Simulation summary

Hf3VCN3 (Amm2) (+1.5% shear strain between [010] and [001]) was studied in PET-OMat-S (machine-learned potential), where its E_strain equals 1.102 meV/atom and its τ equals 2.089 GPa.

antimony(III) telluride (R3̄m) ((0001)-plane biaxial strain: -4.5%) was studied in PBE+D3(BJ), where its E_strain equals 28.44 meV/atom and its direction-averaged in-plane stress σ_ip (positive for tension) equals -3.356 GPa.

Hg₃Li (P6₃/mmc) ((0001)-plane biaxial strain: +1.2%) was studied in DFT-PBEsol (remark: doubtful), where its E_strain equals 0.750 meV/atom.

NbTaYLaO₈ (P2) (+1.5% (001) biaxial strain, out-of-plane dimension fixed) was studied in CHGNet 0.3.0+D3(BJ) (machine-learned potential), where its E_strain equals 4.703 meV/atom and its direction-averaged in-plane stress σ_ip (positive for tension) equals 3.565 GPa.

zinc(II) oxide (F4̄3m) ((111)-plane biaxial strain: -1.5%) was studied in DFT-PBE, where its E_strain equals 4.063 meV/atom and its direction-averaged in-plane stress σ_ip (positive for tension) equals -3.562 GPa.

Within DFT-r2SCAN, WRuO₅ (Amm2) ((100)-plane biaxial strain: +1.5%) (remark: doubtful: it includes the strain energy of another functional's geometry) is found to have an E_strain of 5.380 meV/atom.

Within MACE-MPA-0 (machine-learned potential), MoW₂Si₆ (C222) ((100)-plane biaxial strain: +2.4%) is found to have an E_strain of 28.49 meV/atom and a direction-averaged in-plane stress σ_ip (positive for tension) of 13.26 GPa.

L10 FeNi ((100)-plane biaxial strain: +1.5%) was studied in EAM (force field), where its E_strain equals 4.445 meV/atom and its direction-averaged in-plane stress σ_ip (positive for tension) equals 4.072 GPa.

In3GaAl2N6 (P3m1) (+1.6% uniaxial strain along [11-20], other dimensions held) was studied in PET-OMat-S (machine-learned potential), where its E_strain equals 2.641 meV/atom and its σ (uniaxial, tension positive) equals 3.826 GPa.

willemite-II silicon nitride ((001)-plane biaxial strain: -1.5%) was studied in DFT-PBEsol, where its E_strain equals 4.733 meV/atom and its direction-averaged in-plane stress σ_ip (positive for tension) equals -5.203 GPa.

Zn₅Hg₃Se₈ (Pm) ((001)-plane biaxial strain: -1%) was studied in DFT (LDA), where its E_strain equals 1.680 meV/atom and its direction-averaged in-plane stress σ_ip (positive for tension) equals -1.124 GPa.

Within PET-OMat-S (machine-learned potential), MnP-type platinum silicide ((001)-plane biaxial strain: -3.6%) is found to have an E_strain of 36.35 meV/atom and a direction-averaged in-plane stress σ_ip (positive for tension) of -10.38 GPa.

Ni₂Co₃Si₁₀ (C2/m) (uniaxial strain ∥ [001]: +2%, transverse dimensions constant) was studied in GFN1-xTB (tight binding), where its E_strain equals 3.485 meV/atom and its σ (uniaxial, tension positive) equals 3.597 GPa.

Al₂PAs (R3m) ((112̄0)-plane biaxial strain: +1.5%) was studied in DFT-PBE, where its E_strain equals 4.857 meV/atom and its direction-averaged in-plane stress σ_ip (positive for tension) equals 2.302 GPa.

Within PET-OMAD-S (machine-learned potential), GaAlAsBi (R3m) ((112̄0)-plane biaxial strain: -0.5%) is found to have an E_strain of 0.367 meV/atom and a direction-averaged in-plane stress σ_ip (positive for tension) of -0.451 GPa.

NaLiClBr (R3m) ((0001)-plane biaxial strain: +1.5%) was studied in DFT-PBE, where its E_strain equals 1.447 meV/atom and its direction-averaged in-plane stress σ_ip (positive for tension) equals 0.684 GPa.

AlInO₃ (R3c) ((112̄0)-plane biaxial strain: +3%) was studied in PBE+D3, where its E_strain equals 16.66 meV/atom and its direction-averaged in-plane stress σ_ip (positive for tension) equals 8.406 GPa.

Within DFT-PBE, Bi₄AsO₄Br (C2/m) (-3% (001) biaxial strain, out-of-plane dimension fixed) is found to have an E_strain of 19.33 meV/atom and a direction-averaged in-plane stress σ_ip (positive for tension) of -5.254 GPa.

MoMnBa₂O₆ (Fm3̄m) ((001)-plane biaxial strain: +1.5%) was studied in MACE-MPA-0+D3(BJ) (machine-learned potential), where its E_strain equals 3.236 meV/atom and its direction-averaged in-plane stress σ_ip (positive for tension) equals 2.422 GPa.

Zr₃HfC₄ (Pm3̄m) (+2% [111] uniaxial strain) was studied in SevenNet-0 (machine-learned potential), where its E_strain equals 5.163 meV/atom and its σ (uniaxial, tension positive) equals 6.422 GPa.

Within CHGNet 0.3.0 (machine-learned potential), CrSi (P213) (+0.5% uniaxial strain along [111]) is found to have an E_strain of 0.059 meV/atom and a σ (uniaxial, tension positive) of 0.359 GPa.

Within PET-OMAD-S (machine-learned potential), tungsten trisulphide (Pm3̄m) ((111)-plane biaxial strain: -2.4%) is found to have an E_strain of 8.400 meV/atom and a direction-averaged in-plane stress σ_ip (positive for tension) of -2.262 GPa.

AlIn₂PSb₂ (Cm) ((001)-plane biaxial strain: +0.8%) was studied in DFT-PBE, where its E_strain equals 0.941 meV/atom and its direction-averaged in-plane stress σ_ip (positive for tension) equals 0.620 GPa.

cubic Ba2BiTaO6 (Fm-3m) (-1% uniaxial strain along [001]) was studied in DFT-PBE, where its E_strain equals 1.283 meV/atom and its σ (uniaxial, tension positive) equals -2.334 GPa.

Within DFT-PBEsol, SnGe₃Si₂N₈ (Pm) (+0.8% [010] uniaxial strain) is found to have an E_strain of 0.851 meV/atom and a σ (uniaxial, tension positive) of 2.886 GPa.

Si₇C₄Ge₃ (Imm2) ((001)-plane biaxial strain: -1.2%) was studied in DFT-PBEsol (remark: doubtful), where its E_strain equals 2.966 meV/atom.

Within MACE-MPA-0 (machine-learned potential), MgTaNbO6 (P-421m) (-1.6% uniaxial strain along [001]) is found to have an E_strain of 3.049 meV/atom and a σ (uniaxial, tension positive) of -5.201 GPa.

Within SevenNet-l3i5+D3(BJ) (machine-learned potential), In₇NP₃As₃ (Imm2) (+1.5% (001) biaxial strain, out-of-plane dimension fixed) is found to have an E_strain of 5.166 meV/atom and a direction-averaged in-plane stress σ_ip (positive for tension) of 2.146 GPa.

Within DFT (LDA), TiHfPb₂O₆ (P4mm) ((001)-plane biaxial strain: +3%) is found to have an E_strain of 19.76 meV/atom and a direction-averaged in-plane stress σ_ip (positive for tension) of 8.274 GPa.

Within DFT-PBEsol, Ge2BiSb3Te8 (Cm) (+3% uniaxial strain along [010], other dimensions held) is found to have an E_strain of 6.663 meV/atom and a σ (uniaxial, tension positive) of 2.341 GPa.

Within DFT (LDA), PbSn₃Se₂Te₂ (I4/mmm) ((001)-plane biaxial strain: -3%) is found to have an E_strain of 28.97 meV/atom and a direction-averaged in-plane stress σ_ip (positive for tension) of -5.707 GPa.

Within MACE-MPA-0 (machine-learned potential), WTaN₂ (Pmm2) ((001)-plane biaxial strain: -0.75%) is found to have an E_strain of 2.597 meV/atom and a direction-averaged in-plane stress σ_ip (positive for tension) of -5.432 GPa.